Formula & Space group & Case & Method & Remark & Surface energy [J/m²] \\
\hline
Gd$_{2}$O$_{7}$Ti$_{2}$ pyrochlore & - & (111)-oriented surface & r2SCAN meta-GGA & may be polar & 1.4 \\
orthorhombic Se$_{2}$Y$_{3}$ & Pnma & (001)-oriented surface & r2SCAN meta-GGA & - & 0.7 \\
Zr5CuPb3 & P63/mcm & (10-10) surface & r2SCAN meta-GGA & - & 1.3 \\
monoclinic Ni$_{2}$RuSc$_{8}$ & C2/m & (20$\bar{1}$)-oriented surface, ISPIN = 1 & r2SCAN meta-GGA & - & 1.4 \\
monoclinic Bi$_{4}$P$_{3}$Te & Pm & (001)-oriented surface & r2SCAN+rVV10 & - & 0.4 \\
RaNbO2N & P4/mmm & (201) surface & r2SCAN+rVV10 & perhaps lowered by a distortion & 1.2 \\
Mo$_{2}$Ni$_{3}$Si Laves phase & - & (10$\bar{1}$2)-oriented surface & r2SCAN meta-GGA & - & 3.0 \\
Pd7Te3 & C2/m & (310) surface & r2SCAN meta-GGA & perhaps lowered by a distortion & 0.5 \\
trigonal Ce$_{2}$O$_{2}$Se & P$\bar{3}$m1 & (01$\bar{1}$1)-oriented surface & r2SCAN meta-GGA & - & 0.6 \\
Mo2AlGe3 & P1 & (010) surface & r2SCAN meta-GGA & - & 1.9 \\
CdSb-type AsZn & - & (100)-oriented surface & r2SCAN+rVV10 & - & 0.7 \\
monoclinic GaGe$_{2}$Li$_{5}$O$_{8}$ & P2$_{1}$ & (021)-oriented surface & r2SCAN meta-GGA & - & 0.9 \\